DFT results

* HfVAl2 in P4/mmm, No. 123: r2SCAN Bader partial charge averaged over Hf sites 0.71 e, Bader partial charge averaged over V sites 0.19 e, Bader partial charge averaged over Al sites -0.45 e
* BaRhPdSb2 in P4/nmm, No. 129: r2SCAN shortest Rh–Sb bond length 2.66 Å, shortest Pd–Sb bond length 2.74 Å, shortest Ba–Rh bond length 3.57 Å
* L12 HfRh3: r2SCAN second-order elastic constant C11 356 GPa, second-order elastic constant C12 182 GPa, second-order elastic constant C44 161 GPa
* SrMnSnBr6 in P-31c: HSE06 calculated VBM–CBM gap 3.52 eV
* CsNiInF6 in Imma, No. 74: r²SCAN+U shifted to the HSE06 gap photon energy at which the direct absorption coefficient reaches 1 μm⁻¹ 5.73 eV, calculated excess of the optical onset over the energy gap 0.90 eV, photon energy at which the direct absorption coefficient reaches 10 μm⁻¹ 7.55 eV, absorption coefficient at 589 nm from direct transitions 0.00 per μm, photovoltaic efficiency limit of a 0.5 μm film from direct optical transitions 0.0 %
* Na3CuF7 in Cm, No. 8: r2SCAN electron DOS mass mde 16 m₀, NC (300 K) 1.5e+21 cm^-3, energy offset of the next same-spin conduction band 1.86 eV, mh* 44 m₀, hole DOS mass mdh 20 m₀, effective density of states at the valence band edge at room temperature 2.2e+21 cm^-3
* rosenhahnite (Ca3Si3O8(OH)2): r2SCAN me* at 3° from [101] 0.48 m₀, me* at 12° from [110] 0.49 m₀, me* at 18° from [1−10] 0.51 m₀
* Y3RhPt2In2Sn in Amm2, No. 38: r2SCAN electron occupation of the 4d subshell per yttrium atom 2.0, centre of gravity of the occupied Y 4d states with respect to the Fermi energy -2.57 eV, electron occupation of the 4d subshell per rhodium atom 8.5, centre of gravity of the occupied Rh 4d states with respect to the Fermi energy -2.29 eV, electron occupation of the 5d subshell per platinum atom 9.0, centre of gravity of the occupied Pt 5d states with respect to the Fermi energy -3.38 eV
* C21H30AuF6Sb in R3: r²SCAN+rVV10 electron band mass 3.10 m₀
* KGd2NbO6 in C2/m, No. 12: r²SCAN shifted to the HSE06 gap photon energy at which the direct absorption coefficient reaches 1 μm⁻¹ 5.60 eV, calculated excess of the optical onset over the energy gap 0.32 eV, photon energy at which the direct absorption coefficient reaches 10 μm⁻¹ 5.78 eV, absorption coefficient at 589 nm from direct transitions 0.00 per μm, photovoltaic efficiency limit of a 0.5 μm film from direct optical transitions 0.0 %
* Cs2SrYbSb2 in P-4m2, No. 115: r²SCAN+rVV10 mean Bader basin volume V_Bader of Cs 45.1 Å³, mean Bader basin volume V_Bader of Sr 22.1 Å³, mean Bader basin volume V_Bader of Yb 23.1 Å³, mean Bader basin volume V_Bader of Sb 64.3 Å³
* Sc12Fe6Ga in Im-3, No. 204: r2SCAN EFG tensor eigenvalue Vzz for Ga 0.00 ×10²¹ V/m²
* Cu2Zn3(AsO4)4 in P1, No. 1: r²SCAN shifted to the HSE06 gap calculated excess of the optical onset over the energy gap 0.04 eV, photon energy at which the direct absorption coefficient reaches 10 μm⁻¹ 2.31 eV, absorption coefficient at 589 nm from direct transitions 0.00 per μm, photovoltaic efficiency limit of a 0.5 μm film from direct optical transitions 19.5 %
* Cs2NaTlBr6 in Fm-3m, No. 225: r²SCAN + SOC spin splitting of the valence band 0.00 meV, valence-band spin-splitting coefficient α 0.00 eV Å, energy separation of the spin-split conduction bands 0.00 meV, spin-splitting coefficient αCB 0.00 eV Å
* CaCoF4 in I4/mcm, No. 140: r²SCAN+U mh* (ab plane) 19 m₀
* Ti2V2Zn in I4/mmm: r2SCAN V quadrupolar coupling magnitude 2.59 MHz, frequency of the uppermost V NQR line 0.552 MHz, EFG tensor eigenvalue Vzz for Zn -1.42 ×10²¹ V/m², EFG asymmetry parameter η at the Zn site 0.23, Zn quadrupolar coupling magnitude 4.19 MHz, frequency of the uppermost Zn NQR line 1.24 MHz